PBE predicts that ordered Mg$_{0.25}$Zn$_{0.75}$O in Cm ((001) plane strained biaxially by +3%) has a longest O bond length in the first coordination shell of 2.038 Å and an ε$_⊥$ (normal to the (001) plane) of -3.333 %. r2SCAN gives the strontium calcium titanium oxide SrCaTi$_2$O$_6$ in Cmmm ((001) plane strained biaxially by -2%) a longest O bond length in the first coordination shell of 1.984 Å and an ε$_⊥$ (normal to the (001) plane) of 1.499 %. PBE predicts that monoclinic ZrMo$_2$O$_8$ in C2/c ((010) plane strained biaxially by +1.5%) has a longest O bond length in the first coordination shell of 2.469 Å and an ε$_⊥$ (normal to the (010) plane) of -1.827 %. LDA predicts that Ge$_4$N$_4$OS in Cm (-1% uniaxial strain parallel to [010]) has a longest O bond length in the first coordination shell of 1.754 Å and an average strain perpendicular to the loading direction of 0.207 %. PBE predicts that TiSiO4 in Cmmm has a longest O bond length in the first coordination shell of 2.020 Å. PBEsol gives the potassium tantalum niobium oxide K$_3$TaNb$_2$O$_9$ in Cm ((100) plane strained biaxially by +1%) a longest O bond length in the first coordination shell of 2.122 Å and an ε$_⊥$ (normal to the (100) plane) of -0.773 %. PBEsol predicts that the hafnium vanadium oxide HfVO$_4$ in Cmmm (-0.8% uniaxial strain parallel to [100]) has a longest O bond length in the first coordination shell of 2.078 Å and an average strain perpendicular to the loading direction of 0.174 %. PBEsol predicts that HfTiO$_2$S$_2$ in Cmmm (at a pressure of 16 GPa) has a longest O bond length in the first coordination shell of 2.044 Å and a ΔV/V of -8.457 %.